Simulation summary

SnGeBi4Te8 (P-1), sheet, 2 layers; HSE06@PBE; calculated VBM–CBM gap: 0.90 eV
NiCu (C2/m), (110) surface, 7.1 Å film; DFT (PBEsol); calculated VBM–CBM gap: 0.00 eV
wurtzite CdS(11$\bar{2}$0) slab (P6$_3$mc), 10.3 Å film; HSE06 hybrid DFT; calculated VBM–CBM gap: 2.76 eV; vs experimental value: bulk CdS (P63mc): band gap 2.5 eV (298 K)
orthorhombic PbCdS$_2$ (Pmn2$_1$); HSE06 hybrid DFT; calculated VBM–CBM gap: 1.79 eV
orthorhombic TiNb$_2$N$_3$(010) slab (Cmcm), 22.9 Å film; DFT (PBEsol); calculated VBM–CBM gap: 0.00 eV
ZrSnSe4 (I-4); HSE06 hybrid DFT; calculated VBM–CBM gap: 1.64 eV
alpha-PbO$_2$(100) slab (Pbcn), 7.6 Å film; DFT (PBE); calculated VBM–CBM gap: 0.46 eV; vs experimental value: bulk PbO2 (β, P42/mnm): optical gap 1.7 eV
rhombohedral ordered In$_{0.25}$Ga$_{0.5}$Al$_{0.25}$Sb (R3m); HSE06 hybrid DFT; calculated VBM–CBM gap: 0.58 eV
BiIr2NbS8 (#31), 2D sheet, 2 layers; HSE06 hybrid DFT; calculated VBM–CBM gap: 0.65 eV
K2Au2GeSe4 (Fddd); WC; calculated VBM–CBM gap: 1.25 eV
L10 NiMn (P4/mmm); DFT (PBE); calculated VBM–CBM gap: 0.00 eV; vs experimental value: NiMn (L1_0, P4/mmm): band gap 0 eV (a metal, no gap)
orthorhombic PtAgCuZn(110) slab (Pmm2), 4.5 Å film; optB88-vdW; calculated VBM–CBM gap: 0.00 eV